compound  space group  case  theory  remark  result
a-InGaZnO (In:Ga:Zn = 1:4:1)  -  O atom (neighbours Ga at 1.86 Å (which has 5 O), Ga at 1.86 Å (3 O); 3.15 Å from the defect) at an O vacancy (charge 0; the missing O was bonded to 3 Ga; nearest metals Ga at 1.5 Å, Ga at 1.7 Å, Ga at 2.5 Å, Ga at 3.3 Å and Ga at 3.5 Å)  r2SCAN meta-GGA  such values missed their lab check; a learned potential made the glass  C_Q(¹⁷O) 6.57 MHz; electric-field-gradient (EFG) asymmetry η 0.40
C11b MoSi2 with S substituted on Si sites at the (114)[1-10] symmetric tilt grain boundary  -  Si substitutional site, 3.5 Å off the boundary plane, 1 solute/0.81 nm²  r2SCAN meta-GGA  not checked against measurements  solute segregation energy, referenced to a substitutional site in bulk MoSi2 (negative values favour segregation) -0.35 eV
Rh(111) with no preadsorbed species  -  band of the in-plane vibration of H bonded to three Rh (the lower in wavenumber of 2 such; 2 modes per cell) at the reacting site after the step H2 → H* + H* (H2 dissociates at a bond to H), 1.0 nm² supercell  GGA-PBEsol  such values missed their lab check in r2SCAN+rVV10; the product may have lower forms  intensity-weighted mean harmonic frequency 773 cm^-1
ZrC  Fm-3m  Fe on Zr's site, rich limits set by the pure elements or spontaneous vacancies, ignoring other compounds  RPBE on r²SCAN geometries  not checked against measurements  solution energy of Fe under Zr-rich conditions, relative to bulk Fe 3.81 eV; solution energy of Fe under C-rich conditions, relative to bulk Fe 2.93 eV
Nb/Ta(110) (single adatom)  -  -  r²SCAN+rVV10  this method missed its lab check on barriers; functionals disagree on its spin  Ea for hopping along the fast-diffusion direction 0.414 eV
the reactant complex of the gas-phase abstraction Ru(dmbd)(CO)3 + Br → Ru(CH3C(CH2)C(CH2)CH2)(CO)3 + HBr  -  doublet; dmbd: 2,3-dimethylbutadiene  ωB97X-D3(BJ)  -  C-H internuclear distance for the bond broken in going from reactants to products 1.10 Å; MBO of the C–H bond that breaks in the reaction 0.94; r_Br–H (bond formed during the reaction) 2.70 Å; Mayer bond order of the Br–H bond formed in the reaction 0.02
bixbyite In2O3  Ia-3  Mg on In's site next to Zn on In's site, charge 0, on the In site with 6 O at 2.13 to 2.23 Å, atom: O with 1 O at 1.52 Å, 1 Mg at 2.05 Å and 2 In at 2.37 to 2.39 Å, 2.1 Å from the defect  HSE06 ΔSCF on r²SCAN geometries  such values missed their lab check  O 1s XPS chemical shift relative to the defect-free host 2.21 eV
Te-doped GaSb (F-43m, 2.7×10²⁰ cm⁻³, 1.56% of Sb sites substituted)  -  ordered neutral dopants, r2SCAN+rVV10 lattice parameters of the pristine host, spin-orbit coupling neglected  LAK on r²SCAN geometries  not checked against measurements; the sampled k-points may miss some valleys  height of the Fermi level above the conduction band bottom in the undoped crystal with the same free-electron density and a uniform neutralising background 0.348 eV
Zr dopant at the coincidence-site-lattice interface between Mo(110) and two stacked graphene sheets  -  1.12 nm² per solute atom, 16:22 coincidence of surface unit cells, 6.2° in-plane rotation, strain in graphene of -0.1% and -2.6%  RPBE+D4  not checked against measurements; an idealized interface, with no sites tried inside the graphene; its dispersion energy is unsure; its electronic state is unsure  energy change on moving the solute from a substitutional site in bulk Mo to the most stable segregation site -1.24 eV
amorphous-phase SnO2  -  one Kr atom, at one cell's bottleneck, in a ring of 6 Sn and 6 O atoms, centred 1.59 Å from the nearest atom of the undisturbed glass, closest contact Kr to O 2.48 Å  rev-vdW-DF2 on r²SCAN+rVV10 geometries  not checked against measurements; a learned potential made the glass; bonds of the glass change; a lower path may be missing  permeation barrier (highest point on the lowest-barrier path through the glass, relative to the free gas) 6.03 eV; bottleneck energy of the easiest diffusion path through the glass, relative to the most stable site 3.43 eV
adsorbate-free Y2O3(111) (bixbyite)  -  reaction Y(CF3COO)* + CF3COOH(g) → Y(CF3COO)2* + H* (on O) at a top Y atom (originally bonded to 5 O), surface unit cell of 1.94 nm²  r²SCAN+rVV10  not checked against measurements; a state may be metastable  ligand uptake energy (negative = exothermic) -2.06 eV
wurtzite zinc oxide  -  complex of sulfur on the oxygen site and copper on the zinc site, charge +1, spin 1, about Cs symmetry, nucleus: Cu with 3 O at 1.88 to 1.90 Å and 1 S at 2.24 Å, part of the defect and with the most spin  PBEsol on HSE06 geometries  transition-metal guests' couplings missed their lab check; another electronic state than HSE06's; much of the isotropic part may be the PAW potential's error; the orbital term is left out, and may be large  ⁶³Cu isotropic hyperfine constant -103 MHz
ordered Hf0.5Zr0.5O2  Pc  complex of the oxygen vacancy and yttrium on the hafnium site, ordered alloy, ground-state structure in each charge state  DD-r²SCAN  the supercell may bias an open shell's anisotropy; not checked against measurements  slope of the defect formation energy versus biaxial strain in the (001) plane (tensile positive) for charge state 0 -65 meV/%; dE_f/dε (uniaxial stress ∥ [100], tensile ε > 0, q = 0) -19 meV/%
a-InGaZnO (In:Ga:Zn = 2:3:1)  -  O atom (neighbours Ga at 1.85 Å (which has 4 O), In at 2.09 Å (5 O), In at 2.17 Å (5 O); 2.74 Å from the defect) at an O vacancy with one H 3.4 Å away (charge -1; as H on metal; the missing O was bonded to 2 In, 1 Ga and 1 Zn; the metals nearest to the vacant site are In at 1.5 Å, In at 1.8 Å, In at 2.6 Å, In at 2.8 Å and Ga at 3.4 Å)  HSE06 on r²SCAN geometries  such values missed their lab check; a learned potential made the glass; metals trap two of the electrons, and in HSE06 such forms are almost never as stable as charge +1  C_Q(¹⁷O) 6.02 MHz; electric-field-gradient (EFG) asymmetry η 0.23
zinc-blende Si0.5Ge0.5  -  complex of interstitial hydrogen and gallium on the silicon site, an ordered alloy, charge -1, spin 1/2, about Cs symmetry, nucleus: Ge with 4 Si at 2.39 to 2.40 Å, 5.81 Å from the atom with the most spin  PBEsol on HSE06 geometries  this charge is never the stable one; probably depends on the cell's size; the isotropic part lacks core polarization  isotropic component of the germanium-73 hyperfine tensor -19.6 MHz; anisotropic ⁷³Ge hyperfine coupling constant b (A∥ = a + 2b) -0.14 MHz
cubic ordered Ga0.875Al0.125As  F-43m  yttrium on the aluminum site, ordered alloy, at the chemical-potential limit that minimizes the defect formation energy, μ_Y = -2.73 eV and μ_Al = -0.34 eV referenced to the elements  r²SCAN with HSE06 band edges  not checked against measurements  formation energy E_f of the defect with charge 0 for a Fermi level at the top of the valence band 2.38 eV; formation energy for EF in the middle of the band gap 2.38 eV
amorphous Ga-Zn oxide (Ga:Zn = 5:1)  -  Ga atom (bonded to 4 O at 1.83 to 1.90 Å), defect-free, quenched sample 5  r2SCAN meta-GGA  such values missed their lab check; a learned potential made the glass; the sign means little, as η is near 1  quadrupole interaction constant C_Q of the ⁷¹Ga nucleus 18.1 MHz; electric-field-gradient (EFG) asymmetry η 1
W on Ga's site with added H near the interface of amorphous Al2O3 on β-Ga2O3(-201)  -  0.3 Å into the β-Ga2O3 from interface 1  r2SCAN meta-GGA  one site in one model; the passivant doesn't stay bonded at the defect; not checked against measurements  binding energy (positive if bound) relative to interstitial H 4.3 Å into the β-Ga2O3 (Fermi level at the VBM of β-Ga2O3) -0.22 eV; binding energy (positive if bound) relative to interstitial H 4.3 Å into the β-Ga2O3 (Fermi level at mid-gap of β-Ga2O3) -0.22 eV
additional O atom in a-Ta50N32O18  -  single cell, highest saddle of the easiest percolating path, local environment Ta(1.93), Ta(1.97), Ta(2.30), Ta(2.41) Å, no ZPE  PBEsol on rescaled r²SCAN geometries  not checked against measurements; the glass itself settled at a site, which makes this unsure; a most stable site has a host atom moved to another place, and a lower one may have been missed; the chain of hops may not join up in DFT; exchange with the host's own atoms wasn't searched, and may be easier; for H in metallic glasses such barriers are mostly above the measured ones; a learned potential made the glass  diffusion activation energy ED 1.99 eV
nitrogen vacancy with an added fluorine atom near the interface of Al2SiO5 deposited on GaN(0001)  -  Ga-face GaN(0001)/Al2SiO5, interface no. 1, 1.5 Å on the GaN side  r2SCAN meta-GGA  one site in one model; the defect moves or rebonds away from this site; not checked against measurements  dissociation energy for release of a free F atom, defect charge q = +1 in both initial and final states 3.76 eV
niobium-doped cubic SrTiO3 (space group Pm-3m), 12.5% Ti-site substitution, 2.1×10²¹ cm⁻³  -  periodically repeated neutral dopants, lattice constants fixed at the undoped r2SCAN values, no SOC  r2SCAN meta-GGA  not checked against measurements; forms that distort the whole host were lower  energy of the lowest split conduction-band-edge level in the doped crystal relative to the undoped edge -0.020 eV; CB-edge spectral weight in the lowest split level 88 %; energy shift on doping of the second-lowest component of the split conduction band minimum 0.222 eV; spectral weight of the second-lowest level of the split conduction band edge 12 %
InGaZnO4 with an amorphous structure  -  15 O atoms (those within 4 Å of the defect) at an O vacancy with one H 2.1 Å away (charge -1; as H on metal; the missing O was bonded to 1 Ga and 2 Zn; the metals nearest to the vacant site are Zn at 1.4 Å, Ga at 1.6 Å, Zn at 2.8 Å, Zn at 3.4 Å and Zn at 3.6 Å)  r2SCAN meta-GGA  not checked against measurements; a learned potential made the glass; metals trap two of the electrons, and in HSE06 such forms are almost never as stable as charge +1; without the cell's charged background, about 0.2 eV higher per unit of positive charge  mean O 1s binding energy shift in the initial-state approximation, relative to the same atoms without the defect -0.14 eV
monoclinic zirconia  P2_1/c  complex of titanium on the zirconium site and lanthanum on the zirconium site, charge -2, spin 1/2, about C1 symmetry, nucleus: Zr with 7 O at 2.05 to 2.32 Å, 3.55 Å from the atom with the most spin  HSE06 hybrid DFT  hardly checked against measurements for such a metal; the isotropic part lacks core polarization  ⁹¹Zr dipolar hyperfine term T (A∥ = a_iso + 2T) -0.34 MHz
isolated Cr adatom at the A-type step (square microfacet) of Pt(111)  -  -  GGA-PBEsol  -  distance to the closest Pt atom at the foot of the step 2.46 Å; Bader charge at the foot of the step 0.98 e; absolute value of the Hirshfeld magnetic moment at the step's foot 3.09 Bohr magnetons
gaseous Se(SiMe3)  -  name: (trimethylsilyl)selenium  G0W0@ωB97X-D3(BJ)//ωB97X-D3(BJ)  not checked against measurements  vertical ionization energy from occupied level 13 (counted from the HOMO, degenerate levels as one) 21.4 eV; vertical ionization energy from occupied level 14 (counted from the HOMO, degenerate levels as one) 22.3 eV; vertical ionization energy from occupied level 15 (counted from the HOMO, degenerate levels as one) 23.3 eV; vertical ionization energy from occupied level 16 (counted from the HOMO, degenerate levels as one) 23.3 eV
TiN(100) (clean surface)  -  Si atom (bonded to 2 H, and to N of the surface) of intact adsorbed SiH2, surface coverage 0.86 nm⁻²  PBEsol ΔSCF on r²SCAN+rVV10 geometries  not checked against measurements  Si 2p3/2 BE shift from Si with 2 bonded H neighbors in SiH2 vapor (WF of the adsorbate-free surface added) -4.98 eV
Al3Sc  Pm-3m  L12 structure, in compression along [110], other stresses relaxed  r2SCAN meta-GGA  -  relative volume change at 0.8% compressive strain -0.6 %; relative volume change at 2% compressive strain -1.4 %; relative volume change at 4% compressive strain -2.7 %; relative volume change at 6% compressive strain -4.2 %; relative volume change at 8% compressive strain -5.7 %; relative volume change at 10% compressive strain -7.1 %
gas-phase dissociative ionization e⁻ + NiMe2(cod) → NiMe(cod)⁺ + CH3 + 2 e⁻  -  cod: 1,5-cyclooctadiene  r²SCAN-D4//ωB97X-D3(BJ)  not checked against measurements; a ground state's spin is unsure  thermodynamic threshold (T = 0 K) 8.16 eV
Br-doped ZnTe (F-43m, 2.8×10²⁰ cm⁻³, 1.56% of Te sites substituted)  -  ordered neutral dopants, r2SCAN+rVV10 lattice parameters of the pristine host, spin-orbit coupling neglected  r2SCAN meta-GGA  not checked against measurements; the sampled k-points may miss some valleys  height of the Fermi level above the conduction band bottom in the undoped crystal with the same free-electron density and a uniform neutralising background 0.485 eV
gaseous RuBr(CO)3  -  name: bromotricarbonylruthenium  binary-encounter-Bethe (BEB) theory on G0W0 levels//ωB97X-D3(BJ)  not checked against measurements  electron-impact ionisation rate coefficient for Maxwellian electrons at kT = 2 eV 7.3e-16 m³/s; electron-impact ionisation rate coefficient for Maxwellian electrons at kT = 3 eV 5.1e-15 m³/s; electron-impact ionisation rate coefficient for Maxwellian electrons at kT = 5 eV 2.9e-14 m³/s; electron-impact ionisation rate coefficient for Maxwellian electrons at kT = 10 eV 1.4e-13 m³/s
Pb adatom on a free-standing 1T-SnS2 monolayer with a nearest-neighbour S divacancy across the layer, one vacancy in the top and one in the bottom face  -  -  HSE06+rVV10 on r²SCAN+rVV10 geometries  the same calculation in r2SCAN+rVV10 missed its lab check  Eb at the lowest-energy site, relative to the free atom (positive = bound) 3.50 eV; transition-state energy for penetration relative to the free atom -1.43 eV; ΔE_min (ref. adatom on pristine sheet) -1.32 eV; energy at the top of the pass-through path measured from the adatom state on the pristine monolayer 0.76 eV
F on O's site in amorphous Ga-Zn oxide (Ga:Zn = 1:1)  -  mean over 6 sites with 2 Ga + 1 Zn around the replaced O  HSE06 hybrid DFT  a learned potential made the glass; not checked against measurements; some of its traps are shallow in r2SCAN, and may ionise in a larger cell  (−1/+1) CTL below the CBM -0.16 eV